{"compound": "amorphous In-Zn-O with In:Zn = 2:1", "system": "O atom (neighbours In at 2.13 Å (which has 6 O), In at 2.13 Å (4 O), In at 2.17 Å (5 O), In at 2.39 Å (6 O); 2.36 Å from the defect) at an O vacancy (charge 0; the missing O was bonded to 3 In; nearest metals In at 1.6 Å, In at 2.0 Å, In at 2.1 Å, Zn at 3.6 Å and Zn at 3.6 Å)", "method": "LAK with a full core hole on r2SCAN geometries", "remark": "such values missed their lab check; a learned potential made the glass", "O K-edge onset energy relative to that of the same atom in the defect-free cell [eV]": -0.94, "ΔE_centroid (O K-edge XAS, relative to the same atom without the defect) [eV]": -0.30}
{"compound": "low-density a-InGaZnO4 (ρ = 5.24 g/cm³)", "system": "O atom (neighbours Zn at 1.95 Å (which has 4 O), Zn at 1.96 Å (3 O), Zn at 2.05 Å (3 O), In at 2.13 Å (5 O); 3.35 Å from the defect) at an O vacancy (charge 0; the missing O was bonded to 1 In and 2 Zn; nearest metals Zn at 1.6 Å, In at 1.8 Å, Zn at 2.1 Å, Zn at 3.8 Å and In at 4.0 Å)", "method": "r2SCAN with a full core hole", "remark": "such values missed their lab check; a learned potential made the glass", "O K-edge onset energy relative to that of the same atom in the defect-free cell [eV]": -0.07, "ΔE_centroid (O K-edge XAS, relative to the same atom without the defect) [eV]": 0.32}